r²SCAN+rVV10 gives SnKRbSe2S [#2] a Vzz at the Rb nucleus of -2.94 ×10²¹ V/m², an EFG asymmetry (Rb) of 0.71, a magnitude of the Rb quadrupole coupling constant of 9.48 MHz, a highest zero-field quadrupole resonance frequency of the Rb nuclei of 5.12 MHz, a Vzz at the K nucleus of 0.75 ×10²¹ V/m² and an EFG asymmetry (K) of 0.34.
r²SCAN+rVV10 gives LuKGeSe3 [#11] an occupied Ge 4s band centre relative to the VBM of -7.36 eV, a per-atom electron population of the occupied Ge(4p) states of 2.2, a per-atom electron population of the occupied Se(4p) states of 4.7 and an occupied Se 4p band centre relative to the VBM of -2.44 eV.
DFT (r2SCAN) predicts that Rh5Y [#191] has a ΔEf of -0.32 eV per atom.
r²SCAN+rVV10 gives C5H7N3 [#19] a stiffness coefficient c44 of 4.6 GPa, a stiffness coefficient c55 of 9.9 GPa and a stiffness coefficient c66 of 11.4 GPa.
r²SCAN+rVV10 predicts that ScTe5 [#8] has a stiffness coefficient c46 of 1.9 GPa.
r²SCAN+rVV10 gives C3H2N2O3 [#14] a per-atom electron population of the occupied C(2p) states of 1.9, an occupied C 2p band centre relative to the VBM of -6.34 eV, a per-atom electron population of the occupied H(1s) states of 0.5, an occupied H 1s band centre relative to the VBM of -8.11 eV, a per-atom electron population of the occupied O(2p) states of 4.6 and an occupied O 2p band centre relative to the VBM of -3.14 eV.
hybrid DFT (HSE06) gives ZnCaSrAs2 [#36] a calculated smallest direct band-gap energy Eg,dir of 1.46 eV and a calculated energy gap including spin-orbit interaction of 1.23 eV.
DFT (r2SCAN) gives Nb2TaTi8 [#12] a cell volume per atom of 17.6 Å^3/atom.
r²SCAN+U predicts that LiPbCeBr6 [P-31c] has a Vzz at the Li nucleus of -0.011 ×10²¹ V/m², an EFG asymmetry (Li) of 0.00, a magnitude of the Li quadrupole coupling constant of 0.010 MHz, a highest zero-field quadrupole resonance frequency of the Li nuclei of 0.005 MHz, a Vzz at the Pb nucleus of -0.048 ×10²¹ V/m² and an EFG asymmetry (Pb) of 0.00.
r²SCAN+rVV10 predicts that AuSrSb [#187] has an avg. Bader charge (Sr) of 1.46 e, an avg. Bader charge (Au) of -0.94 e and an avg. Bader charge (Sb) of -0.52 e.
DFT (r2SCAN) gives ZnTaTi2 [#123] a magnitude of the Ta quadrupole coupling constant of 1185 MHz, a highest zero-field quadrupole resonance frequency of the Ta nuclei of 254 MHz, a Vzz at the Zn nucleus of -4.58 ×10²¹ V/m², an EFG asymmetry (Zn) of 0.00, a magnitude of the Zn quadrupole coupling constant of 13.5 MHz and a highest zero-field quadrupole resonance frequency of the Zn nuclei of 4.05 MHz.
r²SCAN+rVV10 predicts that CsKWS4 [P21/m] has an avg. Bader charge (Cs) of 0.84 e, an avg. Bader charge (K) of 0.84 e, an avg. Bader charge (W) of 1.82 e and an avg. Bader charge (S) of -0.87 e.
r²SCAN shifted to the HSE06 gap predicts that NpFeRbN3 [#2] has a calculated excess of the optical onset over the energy gap of 0.00 eV, a direct-transition absorption onset at α = 10 × 10⁴ cm⁻¹ of 1.71 eV, a coefficient of direct absorption for 589 nm light of 24 per μm and an ideal solar cell efficiency for a 0.5 μm thick absorber with direct absorption only of 29.2 %.
DFT (r2SCAN) predicts that Ni4YSb2 [#136] has a (ρλ)_max (worst transport axis) of 24.0 ×10⁻¹⁶ Ω m².
r²SCAN+rVV10 predicts that BiZrSr [#129] has a Fermi-level density of states of 0.33 per eV per atom.
DFT (r2SCAN) predicts that Rh2KAs2 [#139] has a stiffness coefficient c11 of 129 GPa, a stiffness coefficient c12 of 57.0 GPa, a stiffness coefficient c13 of 27.6 GPa, a stiffness coefficient c33 of 53.1 GPa, a stiffness coefficient c44 of 19.7 GPa and a stiffness coefficient c66 of 78.8 GPa.
DFT (r2SCAN) predicts that La4310 [#64] has a MFA critical temperature Tc of 553 K and a paramagnetic Curie temperature θp of 332 K.
hybrid DFT (HSE06) predicts that ZnCoF4 [P21/c] has a calculated VBM–CBM gap of 4.72 eV.
DFT (r2SCAN) gives SnNiSr [#12] a spectral extent of optical hyperbolicity of 0.00 eV and a mean imaginary dielectric constant ε₂ due to interband transitions at wavelengths of 800 to 2500 nm of 26.
r²SCAN+rVV10 predicts that SrCa2I6 [C2/m] has a valence band DOS mass of 1.2 m_0, an effective DOS Nv (T = 300 K) of 3.3e+19 cm^-3 and an energy offset between the first and second valence bands of 0.17 eV.
DFT (r2SCAN) gives Al2AuCu8 [#12] an abs. cross section per particle volume (small sphere in water, 400–700 nm) of 23 μm²/μm³ and an abs. cross section per particle volume (small sphere in water, 700–1350 nm) of 1.4 μm²/μm³.
DFT (r2SCAN) predicts that AgCuPt [#156] has a per-atom electron population of the occupied Pt(5d) states of 9.1, an occupied Pt 5d band center relative to the Fermi level of -3.23 eV, a per-atom electron population of the occupied Cu(3d) states of 9.8, an occupied Cu 3d band center relative to the Fermi level of -2.42 eV, a per-atom electron population of the occupied Ag(4d) states of 9.8 and an occupied Ag 4d band center relative to the Fermi level of -4.93 eV.
hybrid DFT (HSE06) gives ordered Sr0.5Ca0.5VO3 [#26] a calculated smallest direct band-gap energy Eg,dir of 1.60 eV.
DFT (r2SCAN) gives Au3Pd2La [#44] a stiffness coefficient c11 of 205 GPa, a stiffness coefficient c12 of 83.7 GPa, a stiffness coefficient c13 of 116 GPa, a stiffness coefficient c22 of 181 GPa, a stiffness coefficient c23 of 104 GPa and a stiffness coefficient c33 of 171 GPa.